{"formula": "amorphous InZnO_x (In/Zn = 1/2)", "case": "O atom (bonded to 2 In and 2 Zn; 3.92 Å from the defect) at an O vacancy holding one H (charge +1; as H on metal; the missing O was bonded to 2 In and 2 Zn; nearest metals Zn at 1.9 Å, In at 2.0 Å, Zn at 2.3 Å, In at 2.4 Å and Zn at 3.3 Å)", "xc": "r2SCAN", "remark": "such values missed their lab check; a learned potential made the glass", "nuclear quadrupole coupling constant C_Q of ¹⁷O [MHz]": -1.39, "quadrupole asymmetry parameter η": 0.26}
{"formula": "amorphous InGaZnO_x (In/Ga/Zn molar ratio 3/2/1)", "case": "O atom (bonded to 1 In and 2 Ga; 2.62 Å from the defect) at an O vacancy with one H 2.9 Å away (charge -1; as H on metal; the missing O was bonded to 1 In, 1 Ga and 2 Zn; the metals nearest to the vacant site are Ga at 1.7 Å, In at 1.9 Å, Zn at 2.2 Å, Zn at 2.3 Å and In at 3.6 Å)", "xc": "LAK on r²SCAN geometries", "remark": "such values missed their lab check; a learned potential made the glass; it may ionize in a larger cell; metals trap two of the electrons, and in HSE06 such forms are almost never as stable as charge +1; the sign means little, as η is near 1", "nuclear quadrupole coupling constant C_Q of ¹⁷O [MHz]": -4.16}
{"formula": "a-InGaZnO₄ (cooling rate 3 K/ps)", "case": "O atom (bonded to 1 In, 1 Ga and 2 Zn; 2.64 Å from the defect) at an O vacancy with one H 3.4 Å away (charge -1; as H on metal; the missing O was bonded to 2 Ga and 2 Zn; the metals nearest to the vacant site are Zn at 1.3 Å, Zn at 1.6 Å, Ga at 2.3 Å, In at 2.8 Å and Ga at 3.2 Å)", "xc": "HSE06 on r²SCAN geometries", "remark": "such values missed their lab check; a learned potential made the glass; it may ionize in a larger cell; metals trap two of the electrons, and in HSE06 such forms are almost never as stable as charge +1", "nuclear quadrupole coupling constant C_Q of ¹⁷O [MHz]": -3.11}
{"formula": "amorphous InGaO_x (In/Ga = 1/5)", "case": "O atom (bonded to 1 In and 2 Ga; to 3 Ga without the defect; 3.52 Å from the defect) at an O vacancy holding two H (charge +2; as one H on metal and a hydroxyl; the missing O was bonded to 3 Ga; nearest metals Ga at 1.8 Å, Ga at 2.1 Å, Ga at 2.1 Å, Ga at 3.1 Å and Ga at 3.6 Å)", "xc": "r2SCAN", "remark": "such values missed their lab check; a learned potential made the glass", "nuclear quadrupole coupling constant C_Q of ¹⁷O [MHz]": -4.46, "quadrupole asymmetry parameter η": 0.86}
{"formula": "amorphous InGaZnO_x (In/Ga/Zn molar ratio 1/4/1)", "case": "O atom (bonded to 1 In and 2 Ga; 3.43 Å from the defect) at an O vacancy holding one H (charge -1; as H on metal; the missing O was bonded to 2 Ga and 1 Zn; nearest metals Ga at 1.5 Å, Ga at 1.5 Å, Zn at 2.1 Å, Zn at 3.5 Å and Zn at 3.6 Å)", "xc": "LAK on r²SCAN geometries", "remark": "such values missed their lab check; a learned potential made the glass; metals trap two of the electrons, and in HSE06 such forms are almost never as stable as charge +1", "nuclear quadrupole coupling constant C_Q of ¹⁷O [MHz]": 4.39}
{"formula": "amorphous In-Ga oxide (In:Ga = 1:1)", "case": "O atom (bonded to 1 In and 2 Ga; 3.01 Å from the defect) at an O vacancy with one H 4.3 Å away (charge -1; as H on metal; the missing O was bonded to 1 In and 2 Ga; the metals nearest to the vacant site are Ga at 1.6 Å, Ga at 1.7 Å, In at 1.8 Å, Ga at 2.7 Å and Ga at 4.2 Å)", "xc": "r2SCAN", "remark": "such values missed their lab check; a learned potential made the glass; metals trap two of the electrons, and in HSE06 such forms are almost never as stable as charge +1", "nuclear quadrupole coupling constant C_Q of ¹⁷O [MHz]": 5.54, "quadrupole asymmetry parameter η": 0.25}
{"formula": "amorphous InZnO_x (In/Zn = 2/1)", "case": "O atom (bonded to 3 In and 1 Zn; 2.79 Å from the defect) at an O vacancy (charge +2; the missing O was bonded to 2 In and 2 Zn; nearest metals Zn at 2.0 Å, In at 2.2 Å, Zn at 2.3 Å, In at 2.4 Å and In at 3.6 Å)", "xc": "HSE06 on r²SCAN geometries", "remark": "such values missed their lab check; a learned potential made the glass; includes a lasting rearrangement of the glass", "nuclear quadrupole coupling constant C_Q of ¹⁷O [MHz]": 1.53}
{"formula": "amorphous InGaZnO_x (In/Ga/Zn molar ratio 2/1/3)", "case": "O atom (neighbours Ga at 1.91 Å (which has 4 O), Zn at 1.96 Å (4 O), Zn at 2.04 Å (4 O), Zn at 2.07 Å (4 O); 2.21 Å from the defect) at an O vacancy (charge +2; the missing O was bonded to 2 Ga and 2 Zn; nearest metals Ga at 2.1 Å, Zn at 2.2 Å, Zn at 2.4 Å, Ga at 2.4 Å and Zn at 3.2 Å)", "xc": "LAK on r²SCAN geometries", "remark": "such values missed their lab check; a learned potential made the glass; the sign means little, as η is near 1", "nuclear quadrupole coupling constant C_Q of ¹⁷O [MHz]": 2.38, "quadrupole asymmetry parameter η": 0.91}
{"formula": "amorphous In-Ga-Zn oxide (In:Ga:Zn = 10:1:1)", "case": "O atom (bonded to 4 In at 2.09 to 2.39 Å), defect-free, quenched sample 7", "xc": "LAK on r²SCAN geometries", "remark": "such values missed their lab check; a learned potential made the glass", "nuclear quadrupole coupling constant C_Q of ¹⁷O [MHz]": -1.66}
{"formula": "amorphous InGaO_x (In/Ga = 2/1)", "case": "O atom (bonded to 1 In and 2 Ga; 2.89 Å from the defect) at interstitial H (charge -1; as H on metal; nearest metals Ga at 1.6 Å, In at 2.5 Å, In at 2.8 Å, In at 3.0 Å and Ga at 3.2 Å)", "xc": "LAK on r²SCAN geometries", "remark": "such values missed their lab check; a learned potential made the glass; usually not the lowest form at this charge", "nuclear quadrupole coupling constant C_Q of ¹⁷O [MHz]": 5.01}
{"formula": "amorphous Ga-Zn oxide (Ga:Zn = 5:1)", "case": "O atom (bonded to 2 Ga and 1 Zn; 1.90 Å from the defect) at interstitial H (charge -1; as a hydroxyl; nearest metals Ga at 2.3 Å, Ga at 2.3 Å, Zn at 3.0 Å, Ga at 3.0 Å and Ga at 3.1 Å)", "xc": "HSE06 on r²SCAN geometries", "remark": "such values missed their lab check; a learned potential made the glass; the structure isn't a minimum in HSE06; metals trap two of the electrons", "nuclear quadrupole coupling constant C_Q of ¹⁷O [MHz]": 6.37}
{"formula": "amorphous InZnO_x (In/Zn = 5/1)", "case": "O atom (bonded to 3 In and 1 Zn; 3.11 Å from the defect) at an O vacancy with one H 2.8 Å away (charge -1; as H on metal; the missing O was bonded to 3 In; the metals nearest to the vacant site are In at 1.5 Å, In at 1.9 Å, In at 2.3 Å, In at 2.8 Å and In at 3.4 Å)", "xc": "LAK on r²SCAN geometries", "remark": "such values missed their lab check; a learned potential made the glass; metals trap two of the electrons, and in HSE06 such forms are almost never as stable as charge +1", "nuclear quadrupole coupling constant C_Q of ¹⁷O [MHz]": 4.81}
{"formula": "amorphous GaZnO_x (Ga/Zn = 2/1)", "case": "O atom (bonded to 1 Ga and 2 Zn; 2.10 Å from the defect) at an O vacancy with one H 3.6 Å away (charge -1; as H on metal; the missing O was bonded to 2 Ga and 1 Zn; the metals nearest to the vacant site are Ga at 1.5 Å, Ga at 1.6 Å, Zn at 2.1 Å, Ga at 3.2 Å and Ga at 3.2 Å)", "xc": "LAK on r²SCAN geometries", "remark": "such values missed their lab check; a learned potential made the glass; metals trap two of the electrons; includes a lasting rearrangement of the glass", "nuclear quadrupole coupling constant C_Q of ¹⁷O [MHz]": 4.06}
{"formula": "amorphous InZnO_x (In/Zn = 1/1)", "case": "O atom (bonded to 2 In and 2 Zn; 3.78 Å from the defect) at interstitial H (charge -1; as a hydroxyl; nearest metals In at 2.5 Å, In at 2.7 Å, In at 2.8 Å, In at 2.8 Å and In at 3.1 Å)", "xc": "HSE06 on r²SCAN geometries", "remark": "such values missed their lab check; a learned potential made the glass; it may ionize in a larger cell; metals trap two of the electrons, and in HSE06 such forms are almost never as stable as charge +1", "nuclear quadrupole coupling constant C_Q of ¹⁷O [MHz]": 2.01}
{"formula": "amorphous InGaZnO_x (In/Ga/Zn molar ratio 3/1/1)", "case": "O atom (bonded to 3 In and 1 Ga; 3.84 Å from the defect) at interstitial H (charge -1; as H on metal; nearest metals Zn at 1.9 Å, In at 1.9 Å, In at 2.1 Å, In at 3.1 Å and In at 3.2 Å)", "xc": "HSE06 on r²SCAN geometries", "remark": "such values missed their lab check; a learned potential made the glass; usually not the lowest form at this charge; includes a lasting rearrangement of the glass", "nuclear quadrupole coupling constant C_Q of ¹⁷O [MHz]": 2.77}
{"formula": "amorphous GaZnO_x (Ga/Zn = 1/1)", "case": "O atom (bonded to 4 Zn; 3.20 Å from the defect) at an O vacancy (charge 0; the missing O was bonded to 2 Ga and 1 Zn; nearest metals Ga at 1.6 Å, Zn at 1.7 Å, Ga at 2.8 Å, Zn at 3.0 Å and Ga at 3.2 Å)", "xc": "r2SCAN", "remark": "such values missed their lab check; a learned potential made the glass", "nuclear quadrupole coupling constant C_Q of ¹⁷O [MHz]": -3.89, "quadrupole asymmetry parameter η": 0.64}
{"formula": "amorphous InGaZnO_x (In/Ga/Zn molar ratio 1/2/1)", "case": "O atom (bonded to 3 In and 1 Ga; to 2 In and 1 Ga without the defect; 3.45 Å from the defect) at an O vacancy (charge +2; the missing O was bonded to 2 In, 1 Ga and 1 Zn; nearest metals In at 2.3 Å, In at 2.5 Å, Ga at 2.5 Å, Zn at 2.5 Å and In at 3.3 Å)", "xc": "HSE06 on r²SCAN geometries", "remark": "such values missed their lab check; a learned potential made the glass", "nuclear quadrupole coupling constant C_Q of ¹⁷O [MHz]": 2.82}
{"formula": "amorphous Ga-Zn oxide (Ga:Zn = 1:2)", "case": "O atom (neighbours Zn at 1.97 Å (which has 4 O), Ga at 1.99 Å (4 O), Zn at 2.02 Å (4 O), Zn at 2.03 Å (4 O); 3.78 Å from the defect) at an O vacancy with one H 4.0 Å away (charge -1; as H on metal; the missing O was bonded to 1 Ga and 2 Zn; the metals nearest to the vacant site are Zn at 1.4 Å, Zn at 1.7 Å, Ga at 2.1 Å, Ga at 3.1 Å and Zn at 3.2 Å)", "xc": "LAK on r²SCAN geometries", "remark": "such values missed their lab check; a learned potential made the glass; metals trap two of the electrons, and in HSE06 such forms are almost never as stable as charge +1", "nuclear quadrupole coupling constant C_Q of ¹⁷O [MHz]": 2.02, "quadrupole asymmetry parameter η": 0.71}
{"formula": "amorphous In-Ga oxide (In:Ga = 1:2)", "case": "O atom (bonded to 1 In and 2 Ga at 1.81 to 2.14 Å), defect-free, quenched sample 6", "xc": "r²SCAN with semicore states", "remark": "such values missed their lab check; a learned potential made the glass", "nuclear quadrupole coupling constant C_Q of ¹⁷O [MHz]": 5.17}
{"formula": "amorphous InGaZnO_x (In/Ga/Zn molar ratio 2/1/1)", "case": "O atom (bonded to 1 Ga and 3 Zn; 2.97 Å from the defect) at an O vacancy (charge +2; the missing O was bonded to 1 In, 2 Ga and 1 Zn; nearest metals In at 1.9 Å, Ga at 2.2 Å, Zn at 2.2 Å, Ga at 2.3 Å and Zn at 2.9 Å)", "xc": "LAK on r²SCAN geometries", "remark": "such values missed their lab check; a learned potential made the glass", "nuclear quadrupole coupling constant C_Q of ¹⁷O [MHz]": -1.91}
{"formula": "amorphous InGaZnO_x (In/Ga/Zn molar ratio 2/3/1)", "case": "O atom (bonded to 2 Ga and 1 Zn; 3.21 Å from the defect) at an O vacancy holding two H (charge +2; as one H on metal and a hydroxyl; the missing O was bonded to 1 In, 2 Ga and 1 Zn; nearest metals Ga at 1.8 Å, Ga at 2.3 Å, In at 2.4 Å, Zn at 2.8 Å and Ga at 3.4 Å)", "xc": "HSE06 on r²SCAN geometries", "remark": "such values missed their lab check; a learned potential made the glass", "nuclear quadrupole coupling constant C_Q of ¹⁷O [MHz]": 5.88}
{"formula": "amorphous InGaZnO_x (In/Ga/Zn molar ratio 5/1/6)", "case": "O atom (bonded to 2 In and 2 Zn; 3.10 Å from the defect) at interstitial H (charge -1; as H on metal; nearest metals Zn at 1.7 Å, In at 1.9 Å, Zn at 2.2 Å, Zn at 3.3 Å and In at 3.5 Å)", "xc": "HSE06 on r²SCAN geometries", "remark": "such values missed their lab check; a learned potential made the glass; usually not the lowest form at this charge; the sign means little, as η is near 1", "nuclear quadrupole coupling constant C_Q of ¹⁷O [MHz]": -3.04}
{"formula": "amorphous In-Ga-Zn oxide (In:Ga:Zn = 2:1:2)", "case": "O atom (bonded to 3 In and 1 Zn; 2.82 Å from the defect) at an O vacancy (charge 0; the missing O was bonded to 3 In and 1 Zn; nearest metals In at 1.7 Å, Zn at 1.8 Å, In at 2.1 Å, In at 2.6 Å and Zn at 3.5 Å)", "xc": "HSE06 on r²SCAN geometries", "remark": "such values missed their lab check; a learned potential made the glass", "nuclear quadrupole coupling constant C_Q of ¹⁷O [MHz]": -2.96}
{"formula": "amorphous In-Ga-Zn oxide (In:Ga:Zn = 4:1:1)", "case": "O atom (bonded to 3 In; 3.13 Å from the defect) at an O vacancy (charge +2; the missing O was bonded to 2 In and 1 Ga; nearest metals In at 2.3 Å, Ga at 2.6 Å, In at 2.8 Å, Zn at 3.0 Å and In at 3.8 Å)", "xc": "HSE06 on r²SCAN geometries", "remark": "such values missed their lab check; a learned potential made the glass", "nuclear quadrupole coupling constant C_Q of ¹⁷O [MHz]": 4.23}
{"formula": "amorphous In-Zn oxide (In:Zn = 1:3)", "case": "O atom (bonded to 2 In and 2 Zn at 1.98 to 2.37 Å), defect-free, quenched sample 6", "xc": "r²SCAN with semicore states", "remark": "such values missed their lab check; a learned potential made the glass", "nuclear quadrupole coupling constant C_Q of ¹⁷O [MHz]": -2.39}
{"formula": "amorphous In-Ga-Zn oxide (In:Ga:Zn = 1:3:2)", "case": "O atom (bonded to 1 In and 2 Zn; 2.88 Å from the defect) at interstitial H (charge +1; as a hydroxyl; nearest metals Ga at 2.4 Å, Zn at 2.6 Å, Ga at 2.7 Å, Ga at 2.9 Å and Zn at 3.0 Å)", "xc": "LAK on r²SCAN geometries", "remark": "such values missed their lab check; a learned potential made the glass", "nuclear quadrupole coupling constant C_Q of ¹⁷O [MHz]": 3.89}
{"formula": "amorphous In-Ga oxide (In:Ga = 3:1)", "case": "O atom (bonded to 3 In and 1 Ga; 2.69 Å from the defect) at an O vacancy holding one H (charge -1; as H on metal; the missing O was bonded to 2 In and 2 Ga; nearest metals Ga at 1.8 Å, In at 2.3 Å, In at 2.6 Å, Ga at 3.4 Å and Ga at 3.5 Å)", "xc": "LAK on r²SCAN geometries", "remark": "such values missed their lab check; a learned potential made the glass; the structure isn't a minimum in HSE06; it may ionize in a larger cell; metals trap two of the electrons, and in HSE06 such forms are almost never as stable as charge +1; includes a lasting rearrangement of the glass", "nuclear quadrupole coupling constant C_Q of ¹⁷O [MHz]": -4.07}
{"formula": "amorphous InGaZnO_x (In/Ga/Zn molar ratio 4/2/3)", "case": "O atom (bonded to 1 In and 3 Zn; 3.17 Å from the defect) at an O vacancy (charge 0; the missing O was bonded to 1 In, 1 Ga and 1 Zn; nearest metals Ga at 1.7 Å, Zn at 1.9 Å, In at 2.4 Å, Zn at 3.0 Å and Zn at 3.5 Å)", "xc": "r2SCAN", "remark": "such values missed their lab check; a learned potential made the glass", "nuclear quadrupole coupling constant C_Q of ¹⁷O [MHz]": -1.63, "quadrupole asymmetry parameter η": 0.38}
{"formula": "amorphous InGaZnO_x (In/Ga/Zn molar ratio 1/3/6)", "case": "O atom (bonded to 1 In and 2 Zn; to 1 Ga and 2 Zn without the defect; 2.16 Å from the defect) at an O vacancy holding one H (charge -1; as H on metal; the missing O was bonded to 1 Ga and 3 Zn; nearest metals Ga at 1.8 Å, Zn at 2.0 Å, Zn at 2.0 Å, Zn at 2.6 Å and In at 3.3 Å)", "xc": "r2SCAN", "remark": "such values missed their lab check; a learned potential made the glass; it may ionize in a larger cell; metals trap two of the electrons, and in HSE06 such forms are almost never as stable as charge +1", "nuclear quadrupole coupling constant C_Q of ¹⁷O [MHz]": 3.79, "quadrupole asymmetry parameter η": 0.66}
{"formula": "amorphous InGaZnO_x (In/Ga/Zn molar ratio 5/1/3)", "case": "O atom (bonded to 3 In and 1 Zn at 2.00 to 2.22 Å), melt-quench model no. 6, without defects", "xc": "r²SCAN with semicore states", "remark": "such values missed their lab check; a learned potential made the glass", "nuclear quadrupole coupling constant C_Q of ¹⁷O [MHz]": 4.60}
{"formula": "amorphous Ga-Zn oxide (Ga:Zn = 1:5)", "case": "O atom (bonded to 4 Zn; 3.30 Å from the defect) at an O vacancy (charge 0; the missing O was bonded to 4 Zn; nearest metals Zn at 1.5 Å, Zn at 1.5 Å, Zn at 1.9 Å, Zn at 2.4 Å and Zn at 3.4 Å)", "xc": "HSE06 on r²SCAN geometries", "remark": "such values missed their lab check; a learned potential made the glass", "nuclear quadrupole coupling constant C_Q of ¹⁷O [MHz]": 2.58}